Calculated properties

Within HSE06 on r2SCAN geometries, an O atom (bonded to 3 In and 1 Zn; to 2 In, 1 Ga and 1 Zn without the defect; 2.34 Å from the defect) at an O vacancy (charge +2; the missing O was bonded to 2 In and 1 Zn; nearest metals In at 2.0 Å, In at 2.1 Å, Zn at 2.8 Å, Zn at 3.5 Å and Ga at 3.6 Å) in InGaZnO4 (amorphous) (remark: such values missed their lab check; a learned potential made the glass; includes a lasting rearrangement of the glass; the sign means little, as η is near 1) is found to have a quadrupole coupling C_Q of ¹⁷O of -5.67 MHz.